{"formula": "tetragonal SrCuSi3", "sg": "I4mm", "xc": "DFT (PBEsol)", "DOS within ~0.4 eV of EF [states/eV per atom]": 0.227}
{"formula": "tetragonal Nb2Co(1 0 1)", "sg": "I4/mcm", "case": "d_slab = 5.7 Å", "xc": "r2SCAN meta-GGA", "DOS within ~0.2 eV of EF [states/eV per atom]": 1.184}
{"formula": "hexagonal FeIrGa", "sg": "P-62m", "case": "neutral point defect V_{Fe}, 27-atom supercell, referenced to the pure elements", "xc": "HSE06 hybrid DFT", "remark": "doubtful: it includes the strain energy of another functional's geometry", "formation enthalpy [eV]": 1.7}
{"formula": "rhombohedral PdPbF6(11-20)", "sg": "R-3m", "case": "d_slab = 7.3 Å", "xc": "r2SCAN meta-GGA", "surface energy σ [J m-2]": 0.2}
{"formula": "rhombohedral Sr4Pt2Au", "sg": "R-3m", "xc": "DFT (PBEsol)", "DOS within ~0.2 eV of EF [states/eV per atom]": 0.582}
{"formula": "monoclinic ordered Ge0.75Si0.25C", "sg": "Pm", "case": "point defect Ga_{Si}, on 1 of 4 sublattice sites", "xc": "HSE06 hybrid DFT", "DOS within ~0.4 eV of EF [states/eV per atom]": 0.190}
{"formula": "tetragonal Zr2Pd9Zn", "sg": "P4/mmm", "case": "point defect Ti_{Zr}, on 1 of 4 sublattice sites", "xc": "PET-OMAD-S (machine-learned potential)", "ΔE_sub [eV]": 0.7}
{"formula": "tetragonal SrZnBiF", "sg": "P4/nmm", "xc": "DFT-LDA", "calculated ε(lowest unoccupied) − ε(highest occupied) [eV]": 0.000}
{"formula": "Nb2Ir2In", "sg": "P4/mbm", "case": "(100) surface, 3.8 Å film", "xc": "r2SCAN meta-GGA", "work function [eV]": 4.3}
{"formula": "trigonal PtNi3Si5", "sg": "P3m1", "case": "neutral point defect V_{Ni} (next to 4 Si), 36-atom supercell, referenced to the pure elements", "xc": "HSE06 hybrid DFT", "remark": "doubtful: it includes the strain energy of another functional's geometry", "formation enthalpy [eV]": 0.5}
{"formula": "Mo2Cr3Fe", "sg": "R-3m", "xc": "mTASK", "DOS within ~0.4 eV of EF [states/eV per atom]": 1.179}
{"formula": "YScO3", "sg": "Pmn21", "xc": "DFT (PBEsol)", "cell volume per atom [Å³ per atom]": 11}
{"formula": "tetragonal YCo2Ga2", "sg": "I4/mmm", "xc": "DFT (PBEsol)", "c33 [GPa]": 182.7, "c44 [GPa]": 50.35, "Poisson's ratio from the Hill-averaged bulk and shear moduli": 0.325, "longitudinal sound velocity vl (polycrystalline) [km s⁻¹]": 5.098, "polycrystalline transverse sound velocity [km s⁻¹]": 2.597, "Debye temperature ΘD from the average sound velocity [K]": 347.0}
{"formula": "trigonal Co2AlSi2", "sg": "P-3m1", "xc": "v2-sregTM", "DOS within ~0.2 eV of EF [states/eV per atom]": 0.296}
{"formula": "monoclinic InGaAl8As8Sb2", "sg": "Pm", "xc": "MACE-MPA-0+D3(BJ) (machine-learned potential)", "cell volume per atom [Å³ per atom]": 24}
{"formula": "SrSiO3", "sg": "P-1", "xc": "HSE06 hybrid DFT", "calculated maximum gap around the Fermi energy [eV]": 6.187, "calculated ε(lowest unoccupied) − ε(highest occupied) [eV]": 6.187}